Computed values

SbAsS3 (space group Pnma, orthorhombic) / HSE06 + SOC / intrinsic a-axis conductivity normalised by the relaxation time τ at 900 K 6e-05 ×10¹⁸ per Ω m s / intrinsic electrical conductivity in the b direction divided by the relaxation time at 900 K 0.00023 ×10¹⁸ per Ω m s / ratio of c-axis electrical conductivity to relaxation time at 900 K without doping 5.2e-05 ×10¹⁸ per Ω m s
LuBiO4 (space group P21/c) / r2SCAN + SOC (remark: The undoped crystal's own electrons and holes change the coefficient by 10 μV/K or more up to 10¹⁹ per cm³ at 900 K, and the second set's often at heavier doping and lower temperature too. Those values, of which some even have their sign reversed, hang on the gap, and on giving electrons and holes the same relaxation time. r2SCAN usually makes a gap too narrow. HSE06 gives these bands a gap of 2.15 eV; The holes are so heavy that they may hop rather than move in bands, which the calculation assumes) / ratio of electrical conductivity to relaxation time at 900 K without doping 0.015 ×10¹⁸ per Ω m s